Calculations on MoSiP3 (P-3m1, #164) (temperature: 300) with r2SCAN+rVV10 yield a highest directional κL at 300 K (r2SCAN+vdW) of 75.7 W/m-K, a Tr(κL)/3 of the isotopically pure material at 300 K (BTE, r2SCAN functional) of 55.73 W/m-K, a 4-phonon to total scattering rate ratio for heat-carrying modes (phonon BTE, r2SCAN, 300 K) of 4.0 %, a phonon MFP at 50% of cumulative κL at 300 K from the Boltzmann transport equation with r2SCAN of 140.3 nm, a κ_lat along the a axis at 300 K from the phonon Boltzmann equation in r2SCAN of 75.73 W/m-K and a κph(300 K) parallel to b from the Peierls–Boltzmann equation at the r²SCAN level of 75.73 W/m-K.
Calculations on GaSi2Se (P-3m1, #164) (temperature: 300) with r2SCAN+rVV10 yield a highest directional κL at 300 K (r2SCAN+vdW) of 36.2 W/m-K, a Tr(κL)/3 of the isotopically pure material at 300 K (BTE, r2SCAN functional) of 26.79 W/m-K, a 4-phonon to total scattering rate ratio for heat-carrying modes (phonon BTE, r2SCAN, 300 K) of 7.9 %, a phonon MFP at 50% of cumulative κL at 300 K from the Boltzmann transport equation with r2SCAN of 147.7 nm, a κ_lat along the a axis at 300 K from the phonon Boltzmann equation in r2SCAN of 36.23 W/m-K and a κph(300 K) parallel to b from the Peierls–Boltzmann equation at the r²SCAN level of 36.23 W/m-K.
Calculations on magnesium hydride (MgH2) (P-3m1, #164) (temperature: 300) with r2SCAN+rVV10 yield a highest directional κL at 300 K (r2SCAN+vdW) of 36.8 W/m-K, a Tr(κL)/3 of the isotopically pure material at 300 K (BTE, r2SCAN functional) of 27.24 W/m-K, a 4-phonon to total scattering rate ratio for heat-carrying modes (phonon BTE, r2SCAN, 300 K) of 8.0 %, a phonon MFP at 50% of cumulative κL at 300 K from the Boltzmann transport equation with r2SCAN of 37.8 nm, a κ_lat along the a axis at 300 K from the phonon Boltzmann equation in r2SCAN of 36.78 W/m-K and a κph(300 K) parallel to b from the Peierls–Boltzmann equation at the r²SCAN level of 36.78 W/m-K.
Calculations on Nb2MoSiTe6 (Pnma) (temperature: 300) with r2SCAN+rVV10 yield a highest directional κL at 300 K (r2SCAN+vdW) of 15.3 W/m-K, a Tr(κL)/3 of the isotopically pure material at 300 K (BTE, r2SCAN functional) of 10.48 W/m-K, a 4-phonon to total scattering rate ratio for heat-carrying modes (phonon BTE, r2SCAN, 300 K) of 2.0 %, a phonon MFP at 50% of cumulative κL at 300 K from the Boltzmann transport equation with r2SCAN of 122.8 nm, a κ_lat along the a axis at 300 K from the phonon Boltzmann equation in r2SCAN of 15.34 W/m-K and a κph(300 K) parallel to b from the Peierls–Boltzmann equation at the r²SCAN level of 1.52 W/m-K.
With r2SCAN+rVV10, we obtain for Sb4Te2Se (R-3m, #166) (temperature: 300) (remark: without scattering by electrons; metallic, and in good metals electrons carry most of the heat; the lattice part leaves out scattering by electrons, so may be too high) a highest directional κL at 300 K (r2SCAN+vdW) of 2.2 W/m-K, a Tr(κL)/3 of the isotopically pure material at 300 K (BTE, r2SCAN functional) of 1.64 W/m-K, a κ_lat along the a axis at 300 K from the phonon Boltzmann equation in r2SCAN of 2.24 W/m-K, a κph(300 K) parallel to b from the Peierls–Boltzmann equation at the r²SCAN level of 2.24 W/m-K and a phonon thermal conductivity along the c axis at 300 K from r2SCAN Boltzmann transport calculations of 0.40 W/m-K.
Calculations on rhenium sulfide selenide (ReSeS) (C2/c, #15) (temperature: 300) with r2SCAN+rVV10 yield a highest directional κL at 300 K (r2SCAN+vdW) of 49.3 W/m-K, a Tr(κL)/3 of the isotopically pure material at 300 K (BTE, r2SCAN functional) of 33.73 W/m-K, a 4-phonon to total scattering rate ratio for heat-carrying modes (phonon BTE, r2SCAN, 300 K) of 2.0 %, a phonon MFP at 50% of cumulative κL at 300 K from the Boltzmann transport equation with r2SCAN of 214.7 nm, a κ_lat along the a axis at 300 K from the phonon Boltzmann equation in r2SCAN of 47.54 W/m-K and a κph(300 K) parallel to b from the Peierls–Boltzmann equation at the r²SCAN level of 49.29 W/m-K.
Calculations on TaNbSiTe4 (P21/c) (temperature: 300) with r2SCAN+rVV10 (remark: without scattering by electrons) yield a highest directional κL at 300 K (r2SCAN+vdW) of 16.3 W/m-K, a Tr(κL)/3 of the isotopically pure material at 300 K (BTE, r2SCAN functional) of 11.08 W/m-K, a κ_lat along the a axis at 300 K from the phonon Boltzmann equation in r2SCAN of 2.30 W/m-K, a κph(300 K) parallel to b from the Peierls–Boltzmann equation at the r²SCAN level of 14.59 W/m-K and a phonon thermal conductivity along the c axis at 300 K from r2SCAN Boltzmann transport calculations of 16.33 W/m-K.
Calculations on 2H-molybdenum disulfide (P63/mmc, #194) with r2SCAN+rVV10 yield a highest directional κL at 300 K (r2SCAN+vdW) of 100.1 W/m-K.
With r2SCAN+D4, we obtain for GaSiSe (R-3m, #166) (temperature: 300) a highest directional κL at 300 K (r2SCAN+vdW) of 36.2 W/m-K, a Tr(κL)/3 of the isotopically pure material at 300 K (BTE, r2SCAN functional) of 27.35 W/m-K, a 4-phonon to total scattering rate ratio for heat-carrying modes (phonon BTE, r2SCAN, 300 K) of 10.0 %, a phonon MFP at 50% of cumulative κL at 300 K from the Boltzmann transport equation with r2SCAN of 182.6 nm, a κ_lat along the a axis at 300 K from the phonon Boltzmann equation in r2SCAN of 36.16 W/m-K and a κph(300 K) parallel to b from the Peierls–Boltzmann equation at the r²SCAN level of 36.16 W/m-K.
Calculations on indium zirconium sulfide (InZrS3) (P-3m1, #164) (temperature: 300) with r2SCAN+rVV10 yield a highest directional κL at 300 K (r2SCAN+vdW) of 10.9 W/m-K, a Tr(κL)/3 of the isotopically pure material at 300 K (BTE, r2SCAN functional) of 7.66 W/m-K, a 4-phonon to total scattering rate ratio for heat-carrying modes (phonon BTE, r2SCAN, 300 K) of 8.8 %, a phonon MFP at 50% of cumulative κL at 300 K from the Boltzmann transport equation with r2SCAN of 44.4 nm, a κ_lat along the a axis at 300 K from the phonon Boltzmann equation in r2SCAN of 10.93 W/m-K and a κph(300 K) parallel to b from the Peierls–Boltzmann equation at the r²SCAN level of 10.93 W/m-K.
With r2SCAN+rVV10, we obtain for magnesium bromide (MgBr2) (P-3m1, #164) (temperature: 300) a highest directional κL at 300 K (r2SCAN+vdW) of 6.2 W/m-K, a Tr(κL)/3 of the isotopically pure material at 300 K (BTE, r2SCAN functional) of 4.49 W/m-K, a 4-phonon to total scattering rate ratio for heat-carrying modes (phonon BTE, r2SCAN, 300 K) of 9.0 %, a phonon MFP at 50% of cumulative κL at 300 K from the Boltzmann transport equation with r2SCAN of 17.4 nm, a κ_lat along the a axis at 300 K from the phonon Boltzmann equation in r2SCAN of 6.21 W/m-K and a κph(300 K) parallel to b from the Peierls–Boltzmann equation at the r²SCAN level of 6.21 W/m-K.
With r2SCAN+D4, we obtain for platinum aluminum vanadium telluride (PtAl2V2Te7) (P3m1, #156) (temperature: 300) (remark: without scattering by spins) a highest directional κL at 300 K (r2SCAN+vdW) of 17.6 W/m-K, a Tr(κL)/3 of the isotopically pure material at 300 K (BTE, r2SCAN functional) of 12.77 W/m-K, a κ_lat along the a axis at 300 K from the phonon Boltzmann equation in r2SCAN of 17.61 W/m-K, a κph(300 K) parallel to b from the Peierls–Boltzmann equation at the r²SCAN level of 17.61 W/m-K and a phonon thermal conductivity along the c axis at 300 K from r2SCAN Boltzmann transport calculations of 0.90 W/m-K.